Formula, Space group, Case, Method, Remark, Result
FeRuZn6, "Cmcm, No. 63", -, DFT (r2SCAN), not the ground state, net spin moment 0.26 μB per atom
CsF12KOs2, "R-3m, No. 166", -, mBEEF, -, maximum spin magnetic moment on a single atom 2.266 μB; mixing energy relative to CsOsF6 and KOsF6 in the R-3m structure 6.253 meV atom⁻¹
CaSc2Pt3, P4/mmm, "(110) surface, 9.2 Å film", HISS, doubtful, density of electronic states g(E) within roughly 0.2 eV on either side of the Fermi level 0.400 states/eV per atom
Ir3Te2, R32, -, DFT-PBEsol, -, average volume per atom 19.7 Å3/atom